First-principles data

r²SCAN run on rhombohedral Tb4ZrAl15 [R-3m] finished: formation enthalpy = -0.46 eV/atom
r2SCAN+rVV10 run on monoclinic La6PSe3S2 [C2/m] finished: formation enthalpy = -2.29 eV/atom
r²SCAN run on orthorhombic SrScSi4 [Pbam] finished: formation enthalpy = -0.40 eV/atom
r²SCAN run on orthorhombic Sc6ZrIn5 [Immm] finished: formation enthalpy = -0.45 eV/atom
r²SCAN run on cubic Sm2Ru3Sn5 [I-43m] finished: formation enthalpy = -0.49 eV/atom
r²SCAN run on tetragonal Mg2Pd8As [P4/mmm] finished: formation enthalpy = -0.50 eV/atom
r2SCAN+rVV10 run on monoclinic Zn3(PO4)2·8H2O [C2/m] finished: formation enthalpy = -1.47 eV/atom
r2SCAN+rVV10 run on monoclinic PHF4 [P2_1/c] finished: formation enthalpy = -2.28 eV/atom
r²SCAN run on tetragonal CoNiRh4Ga2 [P4/mmm] finished: formation enthalpy = -0.40 eV/atom
r²SCAN run on orthorhombic ordered Nb3In0.75Al0.25 [Pmmm] finished: formation enthalpy = -0.10 eV/atom
r²SCAN run on orthorhombic Sc2RhGa3 [Fmmm] finished: formation enthalpy = -0.79 eV/atom
r²SCAN run on tetragonal ZrGa2 [I4_1/amd] finished: formation enthalpy = -0.61 eV/atom
r²SCAN run on monoclinic LiCuF4 [P2_1/c] finished: formation enthalpy = -2.13 eV/atom
r²SCAN run on Ti6Ni5Pt [P-1] finished: formation enthalpy = -0.48 eV/atom
r2SCAN+rVV10 run on monoclinic Ba2HgO2At2 [C2/m] finished: formation enthalpy = -1.94 eV/atom
r²SCAN run on orthorhombic Ba3Zn10In [Immm] finished: formation enthalpy = -0.19 eV/atom